Within r²SCAN, a (010)-oriented surface of C5NTi6 in #12 (13.5 Å film) (remark: doubtful: it includes the strain energy of another functional's geometry) is found to have a γ_surf of 4.0 J/m².
P substituting for C (site 2 of 4) in 8H-SiC in P63mc (12.5% P) was studied in HSE, where its computed gap between the highest occupied and lowest unoccupied levels equals 0.000 eV.
The neutral point defect C_Ge in CGe2Si3 in #119 (30-atom cell) was studied in GFN1-xTB (tight binding), where its density of states within about 0.4 eV of the Fermi energy equals 0.058 states/eV per atom.
CdP2S6Zn in #5 was studied in PBE+D3(BJ), where its unit cell dimension a equals 6.057 Å, its b-axis lattice constant equals 10.49 Å, its cell parameter along the c axis equals 6.724 Å, its density ρ equals 3.514 g/cc, its average nearest-neighbor distance equals 2.159 Å and its conventional-cell β equals 107.2 degrees.
Within r²SCAN, a neutral Al-on-Ti antisite (next to 6 Al, 2 Ga and 4 Ti) in Ti6GaAl5 in C2/m (36-atom cell, from the pure elements) (remark: doubtful: it includes the strain energy of another functional's geometry) is found to have an E_f of 0.3 eV.
CNNb2 in #44 was studied in PET-OMAD-S (machine-learned potential), where its ΔHf equals -1.0 eV atom⁻¹.
A (11-20)-oriented surface of ordered In0.25Ga0.75P in #156 (4.0 Å film) was studied in r²SCAN, where its electron affinity (EA) equals 3.7 eV.
The (11-20) surface of TiO2 in P6222 (6.7 Å film) was studied in GGA-PBE, where its electron affinity (EA) equals 4.2 eV. When TiO2 (rutile, P42/mnm) is measured, the electron affinity is 4 eV (single crystal, derived from Au barrier height, assuming effective mass 9 m0, Au Schottky barrier).
HfZrTiSiO8 in P2 was studied in DFT-LDA (remark: doubtful: it includes the strain energy of another functional's geometry), where its ΔHf equals -3.4 eV atom⁻¹.
A (11-20)-oriented surface of C2HfSi in #186 (6.6 Å film) was studied in GGA-PBEsol, where its electron affinity (EA) equals 2.8 eV.
AlPb5S2Se2Te2 in #8 (close pair) was studied in r²SCAN (remark: doubtful), where its pairwise interaction energy ΔE_int (positive = repulsive) equals -0.235 eV.
Within revPBE, a (10-11) film of Mg3Cd (about 7 Å thick, with Hg for the outermost Cd) is found to have an electron work function of 3.0 eV.
intermetallic Fe2CoNi in #123 was studied in GGA-PBE (remark: doubtful: it includes the strain energy of another functional's geometry), where its ΔHf equals 0.1 eV atom⁻¹.
The (110) surface of NbC in F-43m (3.4 Å film) was studied in GGA-PBE, where its average nearest-neighbor distance equals 2.009 Å, its z_max − z_min of the slab's atomic positions equals 1.740 Å and its closest atom–atom distance equals 2.009 Å.
Within GGA-PBEsol, a (10-10)-oriented surface of 2H-SZn (16.7 Å film) is found to have an electron affinity (EA) of 4.0 eV. Experimentally, SZn (zincblende, F-43m) has an electron affinity of 3.9 eV.
A (11-20)-oriented surface of ordered In0.5Al0.5Sb in #156 (4.5 Å film) was studied in GGA-PBEsol, where its average nearest-neighbor distance equals 2.668 Å, its z_max − z_min of the slab's atomic positions equals 3.014 Å and its closest atom–atom distance equals 2.631 Å.
The neutral point defect V_O (next to 3 Mg and 1 Zn) in ordered Mg0.5Zn0.5O in #156 (36-atom cell) was studied in GGA-PBE, where its mean outward NN displacement Δr around the defect equals -0.056 Å and its maximum change in position of a host atom equals 0.311 Å.
The point defect In_Al in delafossite AgAlO2 in #166 (1 in 7) was studied in GGA-PBEsol (remark: doubtful: it includes the strain energy of another functional's geometry), where its energy of substitution equals 4.4 eV.
intermetallic Co2Cu in #164 was studied in GGA-PBEsol, where its net spin moment equals 1.1 μB/atom.
Within LAK, a (100)-oriented surface of PbCaO2 (lead calcium oxide) in #51 (4.9 Å film) is found to have an ionization energy of 3.8 eV.
Within r²SCAN, a neutral In-on-Al antisite (site 1 of 2) in In2GaAl2P5 in Cm (30-atom cell) is found to have a mean outward NN displacement Δr around the defect of 0.142 Å and a maximum change in position of a host atom of 0.157 Å.
Na2AuAs (sodium gold arsenide) in #63 was studied in GGA-PBE, where its maximum zone-centre vibrational frequency of the computational cell equals 222.6 1/cm.
intermetallic AuCu3Sn4 in #164 was studied in GGA-PBEsol, where its density of states within about 0.4 eV of the Fermi energy equals 0.330 states/eV per atom.
A (010)-oriented surface of ordered Hf0.5Zr0.5O2 in #59 (5.4 Å film) was studied in GGA-PBEsol, where its average nearest-neighbor distance equals 2.064 Å, its z_max − z_min of the slab's atomic positions equals 3.754 Å and its closest atom–atom distance equals 2.024 Å.
Within HSE06@PBE, the (010) surface of Ta2O5 in Pmmn (19.5 Å film) is found to have a computed band gap of 2.9 eV. Measurements on bulk Ta2O5 (phase not stated) find a band gap of 4.0 eV.
Within HSE, Ge2BiSbTe5 in Cm (remark: doubtful) is found to have a computed band gap of 0.1 eV.
HfZr5N6 (hafnium zirconium nitride) in #187 was studied in DFT-LDA, where its ΔHf equals -2.1 eV atom⁻¹.
zinc-blende AlP in F-43m was studied in GGA-PBEsol, where its unit cell dimension a equals 5.469 Å. Experimentally, AlP (F-43m) has a = 5.463 Å (zincblende, 300 K).
Within DFT-LDA, a freestanding sheet of MoSe2Te6W3 is found to have a ΔHf of -0.1 eV atom⁻¹.
AsIn3PSb in #44 was studied in GGA-PBEsol (remark: doubtful), where its Debye temperature (elastic) equals 226.1 K.
Within GGA-PBEsol, a slab model of the (010) surface of PtGe2 (platinum germanide) (about 12 Å thick) is found to have a computed band gap of 0.0 eV.
The neutral point defect V_Ga (site 6 of 6) in a sheet of Ga3SeTe2 (36-atom cell, from the pure elements) was studied in MACE-MPA-0+D3(BJ) (machine-learned potential), where its E_f equals 1.6 eV.